Calculated properties

compound, symmetry, case, theory, remark, result
Pt5SiSb, P4/mmm, r2SCAN structure, PBEsol + Boltzmann transport with a constant mean free path, the same calculation in r2SCAN missed its lab check, apparent carrier concentration from the magnitude of the mean Hall coefficient at 295 K 2.75 ×10²² cm⁻³; μH/λ at 295 K (mean free path λ in nm) 1.35 cm2/V·s
Ti2InN MAX phase, -, r2SCAN structure, LAK + Boltzmann transport with a constant mean free path, the same calculation in r2SCAN missed its lab check, apparent carrier concentration from the magnitude of the mean Hall coefficient at 295 K 2.45 ×10²² cm⁻³; μH/λ at 295 K (mean free path λ in nm) 1.63 cm2/V·s
Ta2NiSe5, Cmcm, "r2SCAN structure, axes a < b < c", PBEsol + Boltzmann transport with a constant mean free path, "the same calculation in r2SCAN missed its lab check; without dispersion, so weakly bound layers or chains may lie too far apart; the mean Hall coefficient's sign depends on the scattering that is assumed; so anisotropic that a polycrystal's value can lie far from the mean", apparent carrier concentration from the magnitude of the mean Hall coefficient at 295 K 0.155 ×10²² cm⁻³; μH/λ at 295 K (mean free path λ in nm) 4.03 cm2/V·s
IrGe4, "P3_121, trigonal", r2SCAN structure, r2SCAN + spin-orbit coupling + Boltzmann transport with a constant mean free path, the same calculation in r2SCAN missed its lab check; so anisotropic that a polycrystal's value can lie far from the mean, apparent carrier concentration from the magnitude of the mean Hall coefficient at 295 K 0.322 ×10²² cm⁻³; μH/λ at 295 K (mean free path λ in nm) 4.37 cm2/V·s
C15 SrAl2, -, r2SCAN structure, PBEsol + Boltzmann transport with a constant mean free path, the same calculation in r2SCAN missed its lab check, apparent carrier concentration from the magnitude of the mean Hall coefficient at 295 K 1.57 ×10²² cm⁻³; μH/λ at 295 K (mean free path λ in nm) 3.08 cm2/V·s
Sc2Au2Sn, "P4/mbm, tetragonal", r2SCAN structure, PBEsol + Boltzmann transport with a constant mean free path, the same calculation in r2SCAN missed its lab check; so anisotropic that a polycrystal's value can lie far from the mean, apparent carrier concentration from the magnitude of the mean Hall coefficient at 295 K 5.77 ×10²² cm⁻³; μH/λ at 295 K (mean free path λ in nm) 0.591 cm2/V·s
ScAlGe, Cmcm, "r2SCAN structure, axes a < c < b", LAK + Boltzmann transport with a constant mean free path, the same calculation in r2SCAN missed its lab check, apparent carrier concentration from the magnitude of the mean Hall coefficient at 295 K 1.67 ×10²² cm⁻³; μH/λ at 295 K (mean free path λ in nm) 1.92 cm2/V·s
Y3Pd2Si3, "Cmcm, orthorhombic", "r2SCAN structure, axes a < b < c", r2SCAN + spin-orbit coupling + Boltzmann transport with a constant mean free path, the same calculation in r2SCAN missed its lab check; so anisotropic that a polycrystal's value can lie far from the mean, apparent carrier concentration from the magnitude of the mean Hall coefficient at 295 K 1.61 ×10²² cm⁻³; μH/λ at 295 K (mean free path λ in nm) 1.18 cm2/V·s
Pt3Ge2, Cmcm, "r2SCAN structure, axes a < c < b", LAK + Boltzmann transport with a constant mean free path, the same calculation in r2SCAN missed its lab check, apparent carrier concentration from the magnitude of the mean Hall coefficient at 295 K 12.9 ×10²² cm⁻³; μH/λ at 295 K (mean free path λ in nm) 0.374 cm2/V·s
Mg2Rh, "I4/mmm, tetragonal", r2SCAN structure, PBEsol + Boltzmann transport with a constant mean free path, the same calculation in r2SCAN missed its lab check, apparent carrier concentration from the magnitude of the mean Hall coefficient at 295 K 3.88 ×10²² cm⁻³; μH/λ at 295 K (mean free path λ in nm) 1.22 cm2/V·s
RbAu3Ga2, "Pnma, orthorhombic", "r2SCAN structure, axes b < c < a", HSE06 + Boltzmann transport with a constant mean free path, the same calculation in r2SCAN missed its lab check; so anisotropic that a polycrystal's value can lie far from the mean, apparent carrier concentration from the magnitude of the mean Hall coefficient at 295 K 1.37 ×10²² cm⁻³; μH/λ at 295 K (mean free path λ in nm) 1.49 cm2/V·s
LuAuIn, "P-62m, hexagonal", r2SCAN structure, HSE06 + Boltzmann transport with a constant mean free path, the same calculation in r2SCAN missed its lab check; so anisotropic that a polycrystal's value can lie far from the mean, apparent carrier concentration from the magnitude of the mean Hall coefficient at 295 K 0.304 ×10²² cm⁻³; μH/λ at 295 K (mean free path λ in nm) 8.41 cm2/V·s
Heusler Cu2ScAl, -, r2SCAN structure, HSE06 + Boltzmann transport with a constant mean free path, the same calculation in r2SCAN missed its lab check, apparent carrier concentration from the magnitude of the mean Hall coefficient at 295 K 2.13 ×10²² cm⁻³; μH/λ at 295 K (mean free path λ in nm) 2.20 cm2/V·s
RhGa3, "P4_2/mnm, tetragonal", r2SCAN structure, HSE06 + Boltzmann transport with a constant mean free path, the same calculation in r2SCAN missed its lab check, apparent carrier concentration from the magnitude of the mean Hall coefficient at 295 K 1.86 ×10²² cm⁻³; μH/λ at 295 K (mean free path λ in nm) 0.571 cm2/V·s
quicksilver (Hg), "P6/mmm, hexagonal", r2SCAN structure, LAK + Boltzmann transport with a constant mean free path, the same calculation in r2SCAN missed its lab check; the lattice has imaginary phonons at 295 K in one or more functionals, apparent carrier concentration from the magnitude of the mean Hall coefficient at 295 K 0.491 ×10²² cm⁻³; μH/λ at 295 K (mean free path λ in nm) 3.44 cm2/V·s
CsCl-type LaAg, "Pm-3m, cubic", r2SCAN structure, PBEsol + Boltzmann transport with a constant mean free path, the same calculation in r2SCAN missed its lab check; the lattice has imaginary phonons at 295 K in one or more functionals, apparent carrier concentration from the magnitude of the mean Hall coefficient at 295 K 13.6 ×10²² cm⁻³; μH/λ at 295 K (mean free path λ in nm) 0.418 cm2/V·s
BaCuBi, P63/mmc, r2SCAN structure, r2SCAN + Boltzmann transport with a constant mean free path, "this method missed its lab check; without dispersion, so weakly bound layers or chains may lie too far apart; its Fermi surface is small, so slight doping could change this greatly; it has a gap, or nearly one, in some functional, so may be no metal; the bands' parts of the mean Hall coefficient nearly cancel, so unequal scattering could change even its sign; so anisotropic that a polycrystal's value can lie far from the mean", apparent carrier concentration from the magnitude of the mean Hall coefficient at 295 K 0.0135 ×10²² cm⁻³; μH/λ at 295 K (mean free path λ in nm) 4.41 cm2/V·s
SrIrIn4, "Pmma, orthorhombic", "r2SCAN structure, axes b < c < a", r2SCAN + Boltzmann transport with a constant mean free path, this method missed its lab check, apparent carrier concentration from the magnitude of the mean Hall coefficient at 295 K 0.787 ×10²² cm⁻³; μH/λ at 295 K (mean free path λ in nm) 2.62 cm2/V·s
antiperovskite Sc3TlC, -, r2SCAN structure, r2SCAN + spin-orbit coupling + Boltzmann transport with a constant mean free path, "the same calculation in r2SCAN missed its lab check; its Fermi surface is small, so slight doping could change this greatly", apparent carrier concentration from the magnitude of the mean Hall coefficient at 295 K 0.0509 ×10²² cm⁻³; μH/λ at 295 K (mean free path λ in nm) 2.84 cm2/V·s
Rh5Ge3, "Pbam, orthorhombic", "r2SCAN structure, axes c < a < b", PBEsol + Boltzmann transport with a constant mean free path, the same calculation in r2SCAN missed its lab check, apparent carrier concentration from the magnitude of the mean Hall coefficient at 295 K 5.55 ×10²² cm⁻³; μH/λ at 295 K (mean free path λ in nm) 0.563 cm2/V·s
Ti2Rh, "I4/mmm, tetragonal", r2SCAN structure, r2SCAN + spin-orbit coupling + Boltzmann transport with a constant mean free path, the same calculation in r2SCAN missed its lab check, apparent carrier concentration from the magnitude of the mean Hall coefficient at 295 K 8.06 ×10²² cm⁻³; μH/λ at 295 K (mean free path λ in nm) 0.516 cm2/V·s
ZrCuSi2, "P4/nmm, tetragonal", r2SCAN structure, r2SCAN + Boltzmann transport with a constant mean free path, this method missed its lab check, apparent carrier concentration from the magnitude of the mean Hall coefficient at 295 K 1.27 ×10²² cm⁻³; μH/λ at 295 K (mean free path λ in nm) 3.19 cm2/V·s
TaNiP2, "Pnma, orthorhombic", "r2SCAN structure, axes b < a < c", r2SCAN + Boltzmann transport with a constant mean free path, this method missed its lab check, apparent carrier concentration from the magnitude of the mean Hall coefficient at 295 K 1.02 ×10²² cm⁻³; μH/λ at 295 K (mean free path λ in nm) 2.38 cm2/V·s
La2Rh3Si5, "Ibam, orthorhombic", "r2SCAN structure, axes c < a < b", r2SCAN + spin-orbit coupling + Boltzmann transport with a constant mean free path, the same calculation in r2SCAN missed its lab check, apparent carrier concentration from the magnitude of the mean Hall coefficient at 295 K 1.51 ×10²² cm⁻³; μH/λ at 295 K (mean free path λ in nm) 1.59 cm2/V·s
LaPtIn, "P-62m, hexagonal", r2SCAN structure, HSE06 + Boltzmann transport with a constant mean free path, the same calculation in r2SCAN missed its lab check, apparent carrier concentration from the magnitude of the mean Hall coefficient at 295 K 2.41 ×10²² cm⁻³; μH/λ at 295 K (mean free path λ in nm) 1.41 cm2/V·s
La2Zn17, "R-3m, rhombohedral", r2SCAN structure, HSE06 + Boltzmann transport with a constant mean free path, the same calculation in r2SCAN missed its lab check, apparent carrier concentration from the magnitude of the mean Hall coefficient at 295 K 2.06 ×10²² cm⁻³; μH/λ at 295 K (mean free path λ in nm) 1.39 cm2/V·s
LaPdIn2, Cmcm, "r2SCAN structure, axes a < c < b", PBEsol + Boltzmann transport with a constant mean free path, the same calculation in r2SCAN missed its lab check, apparent carrier concentration from the magnitude of the mean Hall coefficient at 295 K 5.12 ×10²² cm⁻³; μH/λ at 295 K (mean free path λ in nm) 0.715 cm2/V·s
PbNb3S6, "P6_3/mcm, hexagonal", r2SCAN structure, r2SCAN + spin-orbit coupling + Boltzmann transport with a constant mean free path, "the same calculation in r2SCAN missed its lab check; so anisotropic that a polycrystal's value can lie far from the mean; numerically unsure, as it hardly conducts in one direction", apparent carrier concentration from the magnitude of the mean Hall coefficient at 295 K 0.549 ×10²² cm⁻³
Nb5Ga3, "I4/mcm, tetragonal", r2SCAN structure, r2SCAN + Boltzmann transport with a constant mean free path, "this method missed its lab check; may not be converged; the bands' parts of the mean Hall coefficient nearly cancel, so unequal scattering could change even its sign; so anisotropic that a polycrystal's value can lie far from the mean", apparent carrier concentration from the magnitude of the mean Hall coefficient at 295 K 11.8 ×10²² cm⁻³; μH/λ at 295 K (mean free path λ in nm) 0.241 cm2/V·s
Al5W, "P6_322, hexagonal", r2SCAN structure, r2SCAN + Boltzmann transport with a constant mean free path, this method missed its lab check, apparent carrier concentration from the magnitude of the mean Hall coefficient at 295 K 1.71 ×10²² cm⁻³; μH/λ at 295 K (mean free path λ in nm) 1.49 cm2/V·s
CaZn2, "P6_3/mmc, hexagonal", r2SCAN structure, r2SCAN + Boltzmann transport with a constant mean free path, this method missed its lab check, apparent carrier concentration from the magnitude of the mean Hall coefficient at 295 K 3.18 ×10²² cm⁻³; μH/λ at 295 K (mean free path λ in nm) 1.32 cm2/V·s
L12 TaIr3, "Pm-3m, cubic", r2SCAN structure, HSE06 + Boltzmann transport with a constant mean free path, the same calculation in r2SCAN missed its lab check, apparent carrier concentration from the magnitude of the mean Hall coefficient at 295 K 14.7 ×10²² cm⁻³; μH/λ at 295 K (mean free path λ in nm) 0.278 cm2/V·s